Within PBE+D3(BJ), tungsten trisulphide (#113) is found to have a ΔE (vs. P4/nmm phase) of -115.1 meV per atom.